{"formula": "AgInNi2", "sg": "P-6m2", "case": "substitutional mercury on the silver site (site 2 of 3), 1 out of 9", "xc": "DFT (LDA)", "remark": "doubtful: it includes the strain energy of another functional's geometry", "energy of substitution [eV]": -0.55}
{"formula": "wolframite-type indium tantalate", "case": "substitutional zinc on the indium site, 1 out of 4", "xc": "N12", "energy of substitution [eV]": 2.63}
{"formula": "ZrTi2TaN4", "sg": "P2/m", "case": "Sn substituting for Zr, 1 in 4", "xc": "DFT-HSE06", "remark": "doubtful: it includes the strain energy of another functional's geometry", "energy of substitution [eV]": 6.74}
{"formula": "AgBa3Sr3Zn2", "sg": "P31m", "case": "substitutional indium on the zinc site, 1 out of 6", "xc": "PET-OMat-S (machine-learned potential)", "remark": "doubtful: it relaxed to a cell whose proportions differ from the given one's by over 8%", "energy of substitution [eV]": -0.63}
{"formula": "LaMg2Zn3", "sg": "P6/mmm", "case": "substitutional copper on the magnesium site, 1 out of 12", "xc": "vdW-DF2", "energy of substitution [eV]": -0.09}
{"formula": "HfNi2Si2", "sg": "I4/mmm", "case": "Cd substituting for Ni, 1 in 10", "xc": "DFT-HSE06", "energy of substitution [eV]": 2.87}
{"formula": "Cu9SbSn2", "sg": "C2/m", "case": "substitutional zinc on the copper site (site 1 of 4), 1 out of 36", "xc": "DFT-PBEsol", "energy of substitution [eV]": 0.22}
{"formula": "tantalum phosphide (TaP)", "sg": "I4_1md", "case": "substitutional manganese on the tantalum site, 1 out of 18", "xc": "optB88-vdW", "remark": "doubtful: it includes the strain energy of another functional's geometry", "energy of substitution [eV]": 1.89}
{"formula": "Al2As5Ga3", "sg": "I-4m2", "case": "substitutional germanium on the gallium site (site 2 of 2), 1 out of 9", "xc": "DFT-r2SCAN", "energy of substitution [eV]": 1.84}
{"formula": "Al2Fe", "sg": "Fddd", "case": "substitutional manganese on the iron site, 1 out of 16", "xc": "r2SCAN+rVV10", "remark": "doubtful", "energy of substitution [eV]": -1.78}
{"formula": "orthorhombic yttrium orthoaluminate", "case": "substitutional cobalt on the aluminum site, 1 out of 8", "xc": "DFT-r2SCAN", "remark": "doubtful: two programs disagree under PBEsol", "energy of substitution [eV]": 5.88}
{"formula": "CrNbP", "sg": "P31m", "case": "substitutional arsenic on the phosphorus site (next to 6 Cr and 3 Nb), 1 out of 9", "xc": "r2SCAN+rVV10", "energy of substitution [eV]": 1.17}